Simulation summary

diamond cubic Si (#227), gold–nitrogen complex (Au_Si–N_Si), charge -1, spin 1/2, about Cs symmetry, nucleus: Si with 4 Si at 2.35 to 2.37 Å, 3.78 Å from the atom with the most spin, mean of 2 alike by HSE (remark: the isotropic part lacks core polarization) => isotropic ²⁹Si hyperfine coupling a -26.5 MHz, axial ²⁹Si hyperfine coupling b (A∥ = a + 2b) -3.87 MHz